orthorhombic lithium metathiogermanate (Li2GeS3) (space group Imm2); DFT-r2SCAN; lattice constant a: 3.697 Å; cell length b: 11.53 Å; length of lattice vector c: 5.671 Å; D_calc: 2.510 g/cm3; mean nearest-neighbour distance: 2.261 Å; average nearest-neighbor distance around S (CN = 4): 2.362 Å
trigonal SnGeSiO6 (11-20) (space group P312), film thickness 9.6 Å; DFT-PBEsol; ionization energy: 7.82 eV
Cd7Se3Te4 (space group R3m), As substituting for Te (site 1 of 4), 1 in 12; r²SCAN+D4; energy of substitution: 1.53 eV
orthorhombic Pb3S2Se (space group Immm); HSEsol+SOC; computed direct band gap: 0.230 eV
cubic Co4IrNb (space group F-43m), neutral N interstitial, relative to the pure elements, supercell of 24 atoms; DFT-PBEsol; formation energy: 0.94 eV
orthorhombic In2RhMg (001) (space group Cmcm), film thickness 4.2 Å; DFT (LDA) (remark: doubtful: it includes the strain energy of another functional's geometry); surface energy γ: 1.29 J/m2
tetragonal Ag8As (space group I4/mmm), Au atom occupying an Ag lattice site (next to 10 Ag and 2 As), 1 out of 24; DFT-r2SCAN; energy of substitution: -0.11 eV
hexagonal Co3La3Sb (0001) (space group P6_3/m), film thickness 6.4 Å; DFT-PBEsol; magnetic moment: 0.00 μB per atom